Calculated properties

Compound & System & Theory & Remark & Result \\
\hline
clean Si(100)-p(2×2) with buckled dimers & band of the skeletal bend at N bonded to two C and Si (mixed with the motion of the slab's own bonds; one mode per cell) at the reacting site after the step HfCp(NMe2)3 → Hf(C5H5)(NMe2)2* + NMe2*, 1.2 nm² cell & r²SCAN+rVV10 & not checked against measurements; the product may have lower forms & infrared intensity I⊥ (per cell, field perpendicular to the surface plane) 0.4 km/mol \\
a-Si₃N₄ with NH₂ and NH surface densities of 4.3 and 4.3 nm⁻² & band of the rock of NH2 bonded to Si (the lower in wavenumber of 2 such; one mode per cell) at the reacting site after the step N-H* + Hf(NMe2)4 → N-Hf(NMe2)3* + HNMe2, 1.2 nm² cell & GGA-PBEsol & not checked against measurements; one small patch, and a learned potential made the glass; the product may have lower forms & infrared intensity I⊥ (per cell, field perpendicular to the surface plane) 0.9 km/mol \\
Ir(111) (clean) & band of the antisymmetric Mo-Cl stretch of Cl bonded to Ir and Mo (one mode per cell) at the reacting site after the step MoOCl4 → MoOCl3* + Cl*, 1.0 nm² cell & GGA-PBEsol & not checked against measurements; the product may have lower forms & infrared intensity I⊥ (per cell, field perpendicular to the surface plane) 0.0 km/mol \\
clean AlAs(110) surface & band of the skeletal bend at C bonded to As and three C (mixed with the rock of CH3 bonded to C; the lower in wavenumber of 2 such; 2 modes per cell) at the reacting site after the step AsH2C(CH3)3(g) → AsHC(CH3)3* + H* (at two bonded surface atoms (bare Al and bare As)), 1.4 nm² cell & GGA-PBEsol & not checked against measurements; the product may have lower forms; rough, from few k-points & IR band intensity per simulation cell (sum over both field directions parallel to the surface) 4.8 km/mol \\
amorphous InGaZnO₄ with 6.9 OH/nm² & band of the twist of SiH2 bonded to N and O (mixed with the C-C stretch of CH3 bonded to C; one mode per cell) at the reacting site before the step O-SiH2(NHtBu)* + H2O → O-SiH2(OH)* + tBuNH2 (earlier: SiH2(NHtBu)2 binds at O-H and loses NHtBu as tBuNH2), 1.2 nm² cell & rev-vdW-DF2 & not checked against measurements; one small patch, and a learned potential made the glass & infrared intensity I⊥ (per cell, field perpendicular to the surface plane) 0.0 km/mol \\
OH-terminated α-cristobalite SiO₂(101) with 4.9 single Si-OH groups per nm² & band of the Si-O stretch of OH bonded to Si (mixed with the bend of OH bonded to Si; motion of the slab's own bonds; 6 modes per cell) at the reacting site before the step O-H* + SiMe3(NC4H8) → O-SiMe2(NC4H8)* + CH4, 1.6 nm² cell & r²SCAN+rVV10 & not checked against measurements & infrared intensity I⊥ (per cell, field perpendicular to the surface plane) 470 km/mol \\
Si₀.₂₅Ge₀.₇₅(001)(2×1) with chemisorbed H on all spectator sites & band of the wag of H bonded to B and Si (mixed with the motion of the slab's own bonds; twist of BH2 bonded to two Si; one mode per cell) at the reacting site after the step B2H6(g) → BH3* + BH3(g) (at the two atoms of one dimer (bare Si and bare Si)), 2.5 nm² cell & GGA-PBEsol & not checked against measurements; the product may have lower forms & infrared intensity I⊥ (per cell, field perpendicular to the surface plane) 0.0 km/mol \\
bare Mo(110) & band of the umbrella of CH3 bonded to O (one mode per cell) at the reacting site before the step OMe* → O* + CH3* (earlier: OMe is adsorbed alone), 1.1 nm² cell & rev-vdW-DF2 & not checked against measurements & infrared intensity I⊥ (per cell, field perpendicular to the surface plane) 3.4 km/mol \\
Ru(0001), with a quarter layer of O in hcp hollows (2×2) & band of the antisymmetric N-C stretch of CH3 bonded to N (mixed with the rock of CH3 bonded to N; the lower in wavenumber of 2 such; one mode per cell) at the reacting site after the step Hf(NMe2)4 → Hf(NMe2)3* + NMe2*, 1.0 nm² cell & GGA-PBEsol & not checked against measurements; the product may have lower forms & infrared intensity I⊥ (per cell, field perpendicular to the surface plane) 0.1 km/mol \\
hydroxylated (1̄11) surface of monoclinic HfO₂ with 2.3 terminal OH/nm² and 2.3 bridging OH/nm² & band of the skeletal bend at C bonded to Mo and O (mixed with the skeletal bend at Mo bonded to five C and O; the 2nd highest in wavenumber of 4 such; one mode per cell) at the reacting site after the step Mo(CO)6 → Mo(CO)5* + CO, 1.3 nm² cell & rev-vdW-DF2 & not checked against measurements; the product may have lower forms & infrared intensity I⊥ (per cell, field perpendicular to the surface plane) 6.6 km/mol \\
GaAs(100)-(2×2), ending in As-S pairs & band of the As-S stretch of S bonded to As and two Ga (one mode per cell), 1.3 nm² cell & GGA-PBEsol & not checked against measurements & infrared intensity I⊥ (per cell, field perpendicular to the surface plane) 0.5 km/mol \\
O-terminated TiN(111) (a full O layer at the next N sites) with H on 1/3 of the O atoms & band of the O-H stretch of OH bonded to three Ti (3 modes per cell) at the reacting site before the step O-H* + MoO2Cl2 → O-MoO2Cl* + HCl, 0.9 nm² cell & r²SCAN+rVV10 & not checked against measurements; an idealized termination & infrared intensity I⊥ (per cell, field perpendicular to the surface plane) 130 km/mol \\
Ge(100)-(2×1), with one H on each dimer atom & band of the C-C stretch of CH3 bonded to C (mixed with the rock of CH3 bonded to C; N-C stretch of CH2 bonded to C and N; the lower in wavenumber of 2 such; 3 modes per cell) at the reacting site after the step Ge-H* + Hf(NEtMe)4 → Ge-Hf(NEtMe)3* + HNEtMe, 1.3 nm² cell & rev-vdW-DF2 & not checked against measurements; the product may have lower forms & infrared intensity I⊥ (per cell, field perpendicular to the surface plane) 9.6 km/mol \\
bare Al(111) & band of the umbrella of CH3 bonded to Si (2 modes per cell) at the reacting site after the step SiMe3* → SiMe2* + Me* (earlier: SiMe3(NMe2) dissociates at its bond to NMe2), 1.1 nm² cell & rev-vdW-DF2 & not checked against measurements; the product may have lower forms & infrared intensity I⊥ (per cell, field perpendicular to the surface plane) 0.9 km/mol \\
pristine (0001) facet of alpha-Al₂O₃ & band of the rock of CH3 bonded to Si (the highest in wavenumber of 4 such; 3 modes per cell) at the reacting site after the step SiMe3Cl → SiMe3* + Cl*, 1.4 nm² cell & r²SCAN+rVV10 & not checked against measurements; other bonds also changed, which the equation doesn't show; the product may have lower forms & infrared intensity I⊥ (per cell, field perpendicular to the surface plane) 63 km/mol \\
(0001) face of 4H-SiC with each surface silicon capped by a single OH group & band of the bend of OH bonded to Si (9 modes per cell) at the reacting site before the step O-H* + MoO2Cl2 → O-MoO2Cl* + HCl, 1.0 nm² cell & r²SCAN+rVV10 & not checked against measurements; an idealized termination & infrared intensity I⊥ (per cell, field perpendicular to the surface plane) 300 km/mol \\
Co(0001) (clean) & band of the symmetric Co-N stretch of NH bonded to C and two Co (mixed with the motion of the slab's own bonds; one mode per cell) at the reacting site after the step aniline → NHPh* + H* (aniline dissociates at a bond to H), 0.8 nm² cell & GGA-PBEsol & not checked against measurements; the product may have lower forms & infrared intensity I⊥ (per cell, field perpendicular to the surface plane) 0.2 km/mol \\